Relaxed structures from a DFT study of a Ge dangling bond (backed by three Ge) near the interface of SiO2 on Ge(001)

They can include metastable forms and reference structures, such as a clean host or a free molecule. Learned potentials proposed many of the starting structures, and made any amorphous part.

A reaction's end (Ge96H4O71Si30), relaxed in HSE06:
201
Lattice="11.3532 0 0 0 11.3532 0 -0.0758 -0.4005 28.642" pbc="T T T"
O 7.972 7.981 0.044
O 11.271 5.739 0.437
O 5.496 11.283 0.395
Ge 3.789 3.819 0.593
Ge 9.947 9.996 0.618
Ge 6.883 6.851 0.834
Ge 6.906 0.816 0.864
Ge 10.271 4.367 0.918
Ge 2.116 1.939 1.04
Ge 4.457 10.013 1.097
Ge 1.191 6.73 1.167
H 6.398 2.041 1.833
Ge 8.413 5.461 2.17
Ge 11.246 8.523 2.187
Ge 0.099 2.712 2.261
Ge 8.548 11.097 2.301
Ge 2.812 -0.031 2.352
Ge 2.786 5.344 2.365
Ge 5.605 8.299 2.359
Ge 5.188 2.996 2.497
Ge 9.883 1.36 3.628
Ge 9.807 7.019 3.588
Ge 6.981 4.175 3.714
Ge 4.108 6.92 3.725
Ge 7.059 9.732 3.744
Ge 1.319 9.871 3.67
Ge 4.191 1.255 3.89
Ge 1.317 4.118 3.857
Ge 8.414 2.721 5.083
Ge 11.21 5.612 5.099
Ge 2.707 8.403 5.095
Ge 11.256 11.268 5.102
Ge 2.741 2.696 5.243
Ge 5.593 5.593 5.16
Ge 8.471 8.352 5.155
Ge 5.659 11.184 5.184
Ge 9.819 4.165 6.516
Ge 1.305 6.988 6.546
Ge 4.158 9.78 6.538
Ge 9.877 9.813 6.542
Ge 1.303 1.283 6.595
Ge 7.057 1.29 6.565
Ge 4.196 4.138 6.582
Ge 7.017 6.98 6.578
Ge 11.246 2.75 7.945
Ge 5.613 2.705 7.98
Ge 8.419 5.547 7.981
Ge 2.747 5.561 7.957
Ge 5.58 8.384 7.964
Ge 11.273 8.404 7.991
Ge 2.744 11.207 7.966
Ge 8.457 11.218 7.97
Ge 4.172 1.274 9.379
Ge 9.86 1.316 9.362
Ge 1.335 4.134 9.382
Ge 7.021 4.128 9.408
Ge 4.174 6.966 9.381
Ge 9.841 6.971 9.402
Ge 1.336 9.818 9.415
Ge 6.997 9.807 9.369
Ge 5.585 -0.145 10.799
Ge 11.265 -0.074 10.796
Ge 2.752 2.691 10.797
Ge 8.444 2.692 10.796
Ge 5.586 5.544 10.804
Ge 11.28 5.548 10.807
Ge 2.776 8.395 10.791
Ge 8.401 8.402 10.801
Ge 7.025 1.26 12.196
Ge 4.19 4.094 12.208
Ge 9.879 4.084 12.211
Ge 1.365 6.988 12.19
Ge 6.982 6.983 12.232
Ge 4.17 9.8 12.245
Ge 9.802 9.883 12.179
Ge 1.336 1.296 12.261
Ge 11.278 8.492 13.494
Ge 5.627 2.652 13.608
Ge 2.782 5.533 13.586
Ge 8.431 5.514 13.553
Ge 2.729 -0.163 13.674
Ge 8.388 -0.116 13.697
Ge 11.275 2.694 13.71
Ge 5.554 8.384 13.697
Ge 9.906 6.989 14.806
Ge 4.163 1.27 15.042
Ge 7.065 4.074 14.99
Ge 1.322 4.217 15.064
Ge 4.121 6.951 15.098
Ge 1.321 9.755 15.1
Ge 6.956 9.795 15.14
Ge 9.834 1.272 15.153
Ge 0.361 6.181 16.205
Ge 3.026 3.007 16.302
Ge 5.474 5.309 16.328
Ge 2.217 7.852 16.344
Ge 8.677 8.463 16.259
Ge 8.781 3.07 16.413
Ge 5.524 -0.102 16.536
Ge 10.997 10.907 16.493
H 9.867 4.139 16.556
O 9.922 9.557 16.822
O 4.218 4.19 16.859
O 6.615 1.011 17.367
O 8.241 7.644 17.749
O 2.434 2.352 17.844
O 6.431 5.69 17.782
O 10.863 6.051 17.767
H 2.511 8.188 17.804
O 4.599 10.443 17.836
O 8.361 2.729 18.105
O 5.685 8.094 18.138
O -0.047 -0.016 18.19
Si 6.917 7.081 18.455
Si 7.042 1.95 18.612
O 1.241 4.499 18.768
Si 5.176 9.398 18.936
O 5.88 2.982 19.005
Si 2.233 3.292 19.138
Si 0.145 5.602 19.178
O 8.979 10.598 19.33
Si 10.579 10.755 19.518
O 3.583 3.997 19.632
O 6.437 10.007 19.71
O 0.828 6.891 19.883
O 11.098 9.278 19.903
O 7.305 1.106 19.956
O 4.081 8.921 20.002
Si 5.071 3.753 20.143
O 10.392 4.946 20.134
O 7.263 7.014 20.054
Si 7.66 10.909 20.194
O 1.686 2.413 20.378
O 5.626 5.203 20.499
O 10.876 0.416 20.739
Si 0.524 8.204 20.779
O 9.57 2.656 21.219
Si 6.9 5.889 21.17
Si 9.591 4.266 21.348
O 8.088 4.817 21.312
O 1.886 8.894 21.318
Si 3.423 8.417 21.378
O 3.395 6.793 21.497
O 5.063 2.964 21.555
O 1.712 4.56 21.848
O 7.891 10.633 21.76
Si 10.464 1.471 21.879
Si 1.647 2.916 21.918
O 11.092 7.699 22.108
Si 2.696 5.707 22.485
O 0.377 2.189 22.568
O 4.203 9.089 22.626
O 6.506 6.409 22.663
O 2.882 2.454 22.835
O 10.324 4.625 22.751
Si 4.259 3.288 22.922
Si 8.211 0.06 23.135
O 9.694 0.675 23.057
O 3.898 4.853 23.166
O 7.2 1.299 23.351
O 4.873 0.164 23.54
O 1.786 6.584 23.494
Si 0.394 7.424 23.569
Si 4.371 10.034 23.927
O 5.15 2.744 24.13
Si 5.828 1.286 24.19
Si 9.933 5.185 24.207
O 8.349 5.385 24.165
Si 7.068 6.335 24.19
O 0.667 8.858 24.242
O 8 10.372 24.346
O 10.704 6.579 24.457
O 7.525 7.82 24.587
O 2.934 10.216 24.623
O 5.519 9.441 24.915
Si 7.117 9.275 25.13
Si 1.663 9.517 25.313
O 10.245 4.186 25.443
O 6.136 5.723 25.388
O 6.135 1.017 25.761
O 8.326 2.481 26.051
O 2.252 8.336 26.25
O 0.814 10.573 26.202
Si 9.216 3.724 26.605
Si 6.906 2.065 26.717
H 9.509 7.714 26.668
O 7.56 9.345 26.698
Si 6.538 4.983 26.794
O 6.037 3.437 26.855
O 8.167 4.939 26.952
Si 8.624 8.471 27.574
Si 2.442 8.331 27.846
Si 0.835 10.861 27.801
O 9.928 3.257 27.963
O 1.678 0.847 28.06
O 7.233 1.415 28.149
O 5.933 5.754 28.087
O 3.944 8.735 28.264
O 2.013 6.893 28.391
O 10.762 -0.365 28.549
O 1.489 9.509 28.471
